Computed values

Task: estimate the self-consistent phonons (a learned potential corrected by r2SCAN+rVV10, on DFT's structure as the potential relaxed it when warm) result for tetragonal TlSe in I4/mcm.
Answer: lowest temperature of dynamical stability from SCPH with an r2SCAN-corrected MLIP 0.0 K, σ^A (600 K, SCPH, r2SCAN-corrected MLIP, no zero-point motion) 0.41, SCPH static frequency of the lowest cell-doubling phonon at 600 K with an r2SCAN-corrected MLIP 16 cm⁻¹, static-limit frequency of the softest q = 0 optical phonon at 600 K from SCPH with a machine-learned force field corrected to r²SCAN 22 cm⁻¹, lowest optical phonon frequency at q = 0 in the static limit, if the mode is polar, at 600 K from SCPH with a machine-learned potential corrected to r2SCAN 22 cm⁻¹ and static frequency of the softest supercell mode at 600 K from SCPH with an r2SCAN-corrected MLIP 15 cm⁻¹

Task: estimate the self-consistent phonons (a learned potential corrected by r2SCAN+rVV10, on DFT's structure as the potential relaxed it when warm) result for AlS in R3m.
Answer: lowest temperature of dynamical stability from SCPH with an r2SCAN-corrected MLIP 0.0 K, σ^A (600 K, SCPH, r2SCAN-corrected MLIP, no zero-point motion) 0.27, SCPH static frequency of the lowest cell-doubling phonon at 600 K with an r2SCAN-corrected MLIP 24 cm⁻¹, static-limit frequency of the softest q = 0 optical phonon at 600 K from SCPH with a machine-learned force field corrected to r²SCAN 87 cm⁻¹, lowest optical phonon frequency at q = 0 in the static limit, if the mode is polar, at 600 K from SCPH with a machine-learned potential corrected to r2SCAN 87 cm⁻¹ and static frequency of the softest supercell mode at 600 K from SCPH with an r2SCAN-corrected MLIP 24 cm⁻¹